DFT results

NaCl-type zirconium monoarsenide, cell and coordinates from the r²SCAN meta-GGA by PBEsol + Boltzmann transport with a constant mean free path (remark: not checked against measurements; the lattice has imaginary phonons at 295 K in one or more functionals) => transverse orbital magnetoresistance Δρ/ρ (averaged over three axes, with field times mean free path at 100 T nm) 0.46 %, transverse orbital magnetoresistance Δρ/ρ (averaged over three axes, with field times mean free path at 1000 T nm) 13 %, longitudinal orbital magnetoresistance Δρ/ρ (averaged over three axes, with field times mean free path at 100 T nm) 0.16 %, longitudinal orbital magnetoresistance Δρ/ρ (averaged over three axes, with field times mean free path at 1000 T nm) 3.4 %
orthorhombic Sr2GeN2 (Cmce, No. 64), relaxed using the r2SCAN functional, a the shortest axis and c the longest by PBEsol + Boltzmann transport with a constant mean free path (remark: not checked against measurements; its Fermi surface is small, so slight doping could change this greatly) => transverse orbital magnetoresistance Δρ/ρ (averaged over three axes, with field times mean free path at 100 T nm) 11 %, transverse orbital magnetoresistance Δρ/ρ (averaged over three axes, with field times mean free path at 1000 T nm) 220 %, longitudinal orbital magnetoresistance Δρ/ρ (averaged over three axes, with field times mean free path at 100 T nm) 5.9 %, longitudinal orbital magnetoresistance Δρ/ρ (averaged over three axes, with field times mean free path at 1000 T nm) 44 %
hexagonal YPt2B (P6222, No. 180), cell and coordinates from the r²SCAN meta-GGA by r²SCAN + Boltzmann transport with a constant mean free path (remark: not checked against measurements) => transverse orbital magnetoresistance Δρ/ρ (averaged over three axes, with field times mean free path at 100 T nm) 2.4 %, transverse orbital magnetoresistance Δρ/ρ (averaged over three axes, with field times mean free path at 1000 T nm) 87 %, longitudinal orbital magnetoresistance Δρ/ρ (averaged over three axes, with field times mean free path at 100 T nm) 0.68 %, longitudinal orbital magnetoresistance Δρ/ρ (averaged over three axes, with field times mean free path at 1000 T nm) 13 %
orthorhombic copper(II) sulfide (Cmcm, No. 63), relaxed using the r2SCAN functional, a the shortest axis and c the longest by HSE06 + Boltzmann transport with a constant mean free path (remark: not checked against measurements) => transverse orbital magnetoresistance Δρ/ρ (averaged over three axes, with field times mean free path at 100 T nm) 0.79 %, transverse orbital magnetoresistance Δρ/ρ (averaged over three axes, with field times mean free path at 1000 T nm) 28 %, longitudinal orbital magnetoresistance Δρ/ρ (averaged over three axes, with field times mean free path at 100 T nm) 0.53 %, longitudinal orbital magnetoresistance Δρ/ρ (averaged over three axes, with field times mean free path at 1000 T nm) 5.8 %
ZrNi2 (Fd-3m), r2SCAN structure by r²SCAN + SOC + Boltzmann transport with a constant mean free path (remark: not checked against measurements; the lattice has imaginary phonons at 295 K in one or more functionals) => transverse orbital magnetoresistance Δρ/ρ (averaged over three axes, with field times mean free path at 100 T nm) 1.2 %, transverse orbital magnetoresistance Δρ/ρ (averaged over three axes, with field times mean free path at 1000 T nm) 43 %, longitudinal orbital magnetoresistance Δρ/ρ (averaged over three axes, with field times mean free path at 100 T nm) 0.61 %, longitudinal orbital magnetoresistance Δρ/ρ (averaged over three axes, with field times mean free path at 1000 T nm) 17 %
shandite-type Pd3Pb2Se2, cell and coordinates from the r²SCAN meta-GGA by PBEsol + Boltzmann transport with a constant mean free path (remark: not checked against measurements) => transverse orbital magnetoresistance Δρ/ρ (averaged over three axes, with field times mean free path at 100 T nm) 2.8 %, transverse orbital magnetoresistance Δρ/ρ (averaged over three axes, with field times mean free path at 1000 T nm) 85 %, longitudinal orbital magnetoresistance Δρ/ρ (averaged over three axes, with field times mean free path at 100 T nm) 1.5 %, longitudinal orbital magnetoresistance Δρ/ρ (averaged over three axes, with field times mean free path at 1000 T nm) 27 %
orthorhombic La2Ir3Ge5 (Ibam, No. 72), DFT-r2SCAN optimised structure, c0 < a0 < b0 by r²SCAN + Boltzmann transport with a constant mean free path (remark: not checked against measurements) => transverse orbital magnetoresistance Δρ/ρ (averaged over three axes, with field times mean free path at 100 T nm) 5.8 %, transverse orbital magnetoresistance Δρ/ρ (averaged over three axes, with field times mean free path at 1000 T nm) 110 %, longitudinal orbital magnetoresistance Δρ/ρ (averaged over three axes, with field times mean free path at 100 T nm) 2.5 %, longitudinal orbital magnetoresistance Δρ/ρ (averaged over three axes, with field times mean free path at 1000 T nm) 30 %
alpha-ThSi2-type lanthanum digermanide, cell and coordinates from the r²SCAN meta-GGA by PBEsol + Boltzmann transport with a constant mean free path (remark: not checked against measurements) => transverse orbital magnetoresistance Δρ/ρ (averaged over three axes, with field times mean free path at 100 T nm) 3.5 %, transverse orbital magnetoresistance Δρ/ρ (averaged over three axes, with field times mean free path at 1000 T nm) 89 %, longitudinal orbital magnetoresistance Δρ/ρ (averaged over three axes, with field times mean free path at 100 T nm) 1.9 %, longitudinal orbital magnetoresistance Δρ/ρ (averaged over three axes, with field times mean free path at 1000 T nm) 31 %
tetragonal Ca7Ni4Sn13 (P4/m, No. 83), cell and coordinates from the r²SCAN meta-GGA by r²SCAN + Boltzmann transport with a constant mean free path (remark: not checked against measurements) => transverse orbital magnetoresistance Δρ/ρ (averaged over three axes, with field times mean free path at 100 T nm) 4.1 %, transverse orbital magnetoresistance Δρ/ρ (averaged over three axes, with field times mean free path at 1000 T nm) 84 %, longitudinal orbital magnetoresistance Δρ/ρ (averaged over three axes, with field times mean free path at 100 T nm) 2.0 %, longitudinal orbital magnetoresistance Δρ/ρ (averaged over three axes, with field times mean free path at 1000 T nm) 22 %
cubic Pt3Ga7 (Im-3m, No. 229), cell and coordinates from the r²SCAN meta-GGA by LAK + Boltzmann transport with a constant mean free path (remark: not checked against measurements) => transverse orbital magnetoresistance Δρ/ρ (averaged over three axes, with field times mean free path at 100 T nm) 3.9 %, transverse orbital magnetoresistance Δρ/ρ (averaged over three axes, with field times mean free path at 1000 T nm) 63 %, longitudinal orbital magnetoresistance Δρ/ρ (averaged over three axes, with field times mean free path at 100 T nm) 2.3 %, longitudinal orbital magnetoresistance Δρ/ρ (averaged over three axes, with field times mean free path at 1000 T nm) 34 %
monoclinic Mo2As3 (C2/m, No. 12), r2SCAN-relaxed structure, b < c < a by HSE06 + Boltzmann transport with a constant mean free path (remark: not checked against measurements) => transverse orbital magnetoresistance Δρ/ρ (averaged over three axes, with field times mean free path at 100 T nm) 2.4 %, transverse orbital magnetoresistance Δρ/ρ (averaged over three axes, with field times mean free path at 1000 T nm) 76 %, longitudinal orbital magnetoresistance Δρ/ρ (averaged over three axes, with field times mean free path at 100 T nm) 0.95 %, longitudinal orbital magnetoresistance Δρ/ρ (averaged over three axes, with field times mean free path at 1000 T nm) 21 %
orthorhombic RbHg2 (Imma, No. 74), relaxed using the r2SCAN functional, a the shortest axis and c the longest by r²SCAN + SOC + Boltzmann transport with a constant mean free path (remark: not checked against measurements) => transverse orbital magnetoresistance Δρ/ρ (averaged over three axes, with field times mean free path at 100 T nm) 1.9 %, transverse orbital magnetoresistance Δρ/ρ (averaged over three axes, with field times mean free path at 1000 T nm) 50 %, longitudinal orbital magnetoresistance Δρ/ρ (averaged over three axes, with field times mean free path at 100 T nm) 1.6 %, longitudinal orbital magnetoresistance Δρ/ρ (averaged over three axes, with field times mean free path at 1000 T nm) 28 %